First-principles data

Within N12-SX, NiTaO4 in I4_1md, no. 109 is found to have a calculated band gap of 2.67 eV. MgBiS2Br in C2/m, no. 12 was studied in HISS, where its calculated band gap equals 3.35 eV. LaAg5Zn7 (100) in C2, no. 5 (4.6 Å film) was studied in HSE06 hybrid DFT, where its calculated band gap equals 0.00 eV. A (110)-cut slab of BeSnSb2 (about 11 Å thick (on the ordered crystal's own axes), with P for the outermost Sb) was studied in HISS, where its calculated band gap equals 0.58 eV. Within r2SCAN meta-GGA, Rh2Pt3 (110) in I4/mmm, no. 139 (7.7 Å film) is found to have a calculated band gap of 0.00 eV. Within SCAN+rVV10, KLiSeO4 in Imm2, no. 44 is found to have a calculated band gap of 4.53 eV. Within HISS, Au3Ag2Sn3 (10-11) in P6_3/mcm, no. 193 (11.2 Å film) is found to have a calculated band gap of 0.00 eV. Eu2O2S (11-20) in P-3m1, no. 164 (5.8 Å film) was studied in HSE06 hybrid DFT (remark: doubtful), where its calculated band gap equals 1.33 eV. Within r2SCAN meta-GGA, InGaAl2O6 in C2/c, no. 15 is found to have a calculated band gap of 2.48 eV. Fe2IrRh6 (001) in C2/m, no. 12 (12.9 Å film) was studied in HSEsol, where its calculated band gap equals 0.00 eV. Y2BiSbO8 (010) in Cmmm, no. 65 (7.2 Å film) was studied in r2SCAN+rVV10, where its calculated band gap equals 1.27 eV. Within r2SCAN+D4, Sr4BiSbBr2 in P2_1/m, no. 11 is found to have a calculated band gap of 1.16 eV. Hf2AlC MAX phase (11-20) in P6_3/mmc, no. 194 (4.9 Å film) was studied in HSE12, where its calculated band gap equals 0.00 eV. NaTlCl4 in I4_1/a, no. 88 was studied in HSE06 hybrid DFT, where its calculated band gap equals 3.40 eV. An ultrathin sheet of CoSI in C2/m, no. 12 (1 layer) was studied in evGW0@r2SCAN, where its calculated band gap equals 2.28 eV. Ti2S2SeTe in Pm was studied in r2SCAN+D3(BJ), where its calculated band gap equals 0.00 eV. ScZn2 in P63/mmc was studied in HSE06 hybrid DFT, where its calculated band gap equals 0.00 eV. Within DFT (PBEsol), an ultrathin sheet of In8Te5SeS2 is found to have a calculated band gap of 1.24 eV. Cd2ZnTe3 in Cc was studied in HSE06 hybrid DFT, where its calculated band gap equals 1.67 eV. In experiments on AuIn (phase not stated), the band gap is 0 eV (a metal, no gap). AuIn in Cmcm, no. 63 was studied in r2SCAN meta-GGA, where its calculated band gap equals 0.00 eV. Nb2CN in Cmc21 was studied in PBEsol+DMFT, where its calculated band gap equals 0.00 eV. Within HSE06 hybrid DFT, TiAg2Al in P4/mmm, no. 123 is found to have a calculated band gap of 0.00 eV. An ultrathin sheet of Hf3ZrS8 in R-3m, no. 166 (2 layers) was studied in DFT-LDA, where its calculated band gap equals 0.98 eV. As measured, bulk Zr2Si (tetragonal, I4/mcm) has a band gap of 0 eV (metallic, no gap). Zr2Si (10-10) in P-62m, no. 189 (19.0 Å film) was studied in AM05, where its calculated band gap equals 0.00 eV.